Compound & System & Method & Remark & Result \\
\hline
O vacancy in amorphous In–Ga–Zn–O with a cation ratio In:Ga:Zn of 4:1:1 & sample #5 (174 atoms), Fermi level at the CBM, relative to ½O2 & HISS & a learned potential made the glass; not checked against measurements & ΔEf of the most stable configuration among the sites, q = 0 2.97 eV \\
H interstitial in amorphous In-Zn-O (In:Zn = 5:1) & sample #6 (174 atoms), Fermi level at the CBM, relative to ½H2 & r²SCAN & a learned potential made the glass; not checked against measurements; the trap may ionise in a larger cell; includes a lasting rearrangement of the glass & formation energy of the charge -1 defect at its most stable site as an OH group with two electrons trapped alongside 0.87 eV \\